Q: What does rev-vdW-DF2 give for CHNH* → CNH* + H* on the Al-terminated Al3Ta(110) surface?
A: The C-H distance in the transition state (breaking bond) is 1.56 Å, the magnitude of the transition state's imaginary frequency (rigid slab) is 832 cm-1, the net Bader charge on the adsorbate in the transition state is -2.03 e and the zero-point correction to the forward barrier is -0.18 eV.

Task: estimate the rev-vdW-DF2 result for CH2OH* → CHOH* + H* on Ru(10-15).
Answer: C-H distance in the transition state (breaking bond) 1.61 Å, magnitude of the transition state's imaginary frequency (rigid slab) 719 cm-1, net Bader charge on the adsorbate in the transition state -0.25 e and zero-point correction to the forward barrier -0.16 eV

Q: What does rev-vdW-DF2 give for the reaction (EtCp)* → cyclo[C(CHCH3)CHCHCHCH]* + H* on Ir(111)?
A: The C-H distance in the transition state (breaking bond) is 1.39 Å, the magnitude of the transition state's imaginary frequency (rigid slab) is 546 cm-1, the net Bader charge on the adsorbate in the transition state is -0.02 e and the zero-point correction to the forward barrier is -0.12 eV.

Task: estimate the rev-vdW-DF2 result for the surface dissociation step CH3CH2CH3* + * → CH3CH2CH2* + H* on Al/Rh-terminated RhAl(110).
Answer: C-H distance in the transition state (breaking bond) 1.67 Å, magnitude of the transition state's imaginary frequency (rigid slab) 891 cm-1, net Bader charge on the adsorbate in the transition state -0.13 e and zero-point correction to the forward barrier -0.14 eV

Q: What does rev-vdW-DF2 give for the reaction CH3NC* → CH2NC* + H* on Al/Co-terminated CoAl(110)?
A: The C-H distance in the transition state (breaking bond) is 1.70 Å, the magnitude of the transition state's imaginary frequency (rigid slab) is 781 cm-1, the net Bader charge on the adsorbate in the transition state is -1.08 e and the zero-point correction to the forward barrier is -0.20 eV.

Q: What does rev-vdW-DF2 give for the reaction C2H5* → C2H4* + H* on Ni(111)?
A: The C-H distance in the transition state (breaking bond) is 1.47 Å, the magnitude of the transition state's imaginary frequency (rigid slab) is 891 cm-1, the net Bader charge on the adsorbate in the transition state is -0.25 e and the zero-point correction to the forward barrier is -0.13 eV.

Task: estimate the rev-vdW-DF2 result for CH3C(CH2)NH2* → CH3C(CH)NH2* + H* on Co(0001).
Answer: C-H distance in the transition state (breaking bond) 1.63 Å, magnitude of the transition state's imaginary frequency (rigid slab) 809 cm-1, net Bader charge on the adsorbate in the transition state -0.43 e and zero-point correction to the forward barrier -0.14 eV

Task: estimate the rev-vdW-DF2 result for the surface reaction CHC* + O* ⟶ C2* + OH* on the Mo(110) slab.
Answer: C-H distance in the transition state (breaking bond) 1.49 Å, H-O distance in the transition state (forming bond) 1.27 Å, magnitude of the transition state's imaginary frequency (rigid slab) 1612 cm-1, net Bader charge on the adsorbate in the transition state -2.17 e and zero-point correction to the forward barrier -0.14 eV

Q: What does rev-vdW-DF2 give for the cleavage of one H atom from adsorbed CH3NC to form CH2NC* and H* on the Sc/Si termination of ScSi(010) (axes chosen so that c < a < b)?
A: The C-H distance in the transition state (breaking bond) is 2.09 Å, the magnitude of the transition state's imaginary frequency (rigid slab) is 493 cm-1, the net Bader charge on the adsorbate in the transition state is -2.38 e and the zero-point correction to the forward barrier is -0.18 eV.

Q: What does rev-vdW-DF2 give for the reaction (Cp)* → cyclo[CCHCHCHCH]* + H* on Al-terminated Al3Ti(110)?
A: The C-H distance in the transition state (breaking bond) is 1.64 Å, the magnitude of the transition state's imaginary frequency (rigid slab) is 896 cm-1, the net Bader charge on the adsorbate in the transition state is -2.01 e and the zero-point correction to the forward barrier is -0.22 eV.

Task: estimate the rev-vdW-DF2 result for the reaction CH3CHC* → CH2CHC* + H* on Si-terminated IrSi(011) (axes b < a < c).
Answer: C-H distance in the transition state (breaking bond) 1.68 Å, magnitude of the transition state's imaginary frequency (rigid slab) 594 cm-1, net Bader charge on the adsorbate in the transition state -0.57 e and zero-point correction to the forward barrier -0.13 eV

Q: What does rev-vdW-DF2 give for CHNH2_ad → CNH2_ad + H_ad on PtSi (011) (Si-terminated, axes b < a < c)?
A: The C-H distance in the transition state (breaking bond) is 1.64 Å, the magnitude of the transition state's imaginary frequency (rigid slab) is 1012 cm-1, the net Bader charge on the adsorbate in the transition state is -0.88 e and the zero-point correction to the forward barrier is -0.17 eV.